Within r²SCAN, cadmium thioaluminate in Pnma, No. 62 is found to have a formation energy of -1.13 eV/atom.
Within r²SCAN, AgCuPtPdNa₂ in Cm, No. 8 is found to have a formation energy of -0.19 eV/atom.
Al₂Mg₂₁O₂₄ in C2/m, No. 12 was studied in r²SCAN, where its volume equals 9.3 Å³/atom.
Within r2SCAN+rVV10, CuZr₂Si₂PSe in P4/nmm, No. 129 is found to have a shear modulus of 81 GPa and a Young's modulus of 198 GPa.